According to rev-vdW-DF2, Ta substituting for Ti in TiS (P63/mmc) (1 in 18) (remark: doubtful: it includes the strain energy of another functional's geometry) has a substitution energy of 1.3 eV. At the DFT-PBEsol level, Pt substituting for Ru in RuB (P-6m2) (1 in 18) shows a substitution energy of 0.8 eV. At the DFT-PBEsol level, O replacing N (next to 6 Hf) in Hf₃ZrCN₂ (#160) (1 in every 8 substituted) shows a substitution energy of -1.3 eV. At the r2SCAN+SOC level, P replacing Te in Ti₂Te₃ (#148) (1 in every 18 substituted) (remark: doubtful: it includes the strain energy of another functional's geometry) shows a substitution energy of 0.0 eV. According to rMS-RPBEl, vanadium replacing Nb (14-fold site) in Nb₆CP₂ (#12) (1 in every 18 substituted) (remark: doubtful: it includes the strain energy of another functional's geometry) has a substitution energy of 0.5 eV. At the rVV10 level, N replacing S (site 4 of 5) in W₃MoS₅Te₃ (#6) (1 in every 10 substituted) shows a substitution energy of 1.2 eV. According to DFT (LDA), Bi replacing vanadium in tetragonal spinel ZnV₂O₄ (1 in every 8 substituted) (remark: doubtful: it includes the strain energy of another functional's geometry) has a substitution energy of 4.9 eV. At the DFT-r2SCAN level, H replacing F in K₂TlGaF₆ (#148) (1 in every 18 substituted) shows a substitution energy of 4.4 eV. At the MACE-MPA-0 (machine-learned potential) level, Ti replacing Co in cobalt distannide (CoSn₂) (#140) (1 in every 8 substituted) shows a substitution energy of -0.3 eV. According to DFT-HSE06, Sb substituting for S (site 1 of 3) in Cd2Zn4S3Se3 (P3m1) (1 in 12) (remark: doubtful: it includes the strain energy of another functional's geometry) has a substitution energy of 2.8 eV. At the r2SCAN+D3(BJ)-ATM level, Sb replacing Se in GaPSe₄ (#112) (1 in every 32 substituted) shows a substitution energy of 1.5 eV. At the DFT-PBEsol level, Co replacing Cu in PtCuTe₄ (#10) (1 in every 8 substituted) shows a substitution energy of -0.6 eV. According to DFT-HSE06, Ga replacing Ge (site 1 of 2) in Hf₃Ge₃N₈ (#5) (1 in every 6 substituted) (remark: doubtful: it includes the strain energy of another functional's geometry) has a substitution energy of 0.8 eV. At the vdW-DF-C09 level, As replacing P (site 4 of 4) in In₂GaP₃ (#25) (1 in every 12 substituted) (remark: doubtful: it includes the strain energy of another functional's geometry) shows a substitution energy of 0.1 eV. At the DFT-r2SCAN level, Sb substituting for Se (next to 3 Zr) in Hf2ZrSe2Te4 (P3m1) (1 in 8) (remark: doubtful: it includes the strain energy of another functional's geometry) shows a substitution energy of 2.4 eV. According to SCAN+rVV10, Pb substituting for Ga (next to 2 As and 2 Se) in AgGa3As2Se2 (P-4m2) (1 in 12) (remark: doubtful: it includes the strain energy of another functional's geometry) has a substitution energy of 1.5 eV.